Task: estimate the DFT-LDA result for BaZn2AlSn [I4mm].
Answer: DOS within ~0.2 eV of EF 0.351 states/eV per atom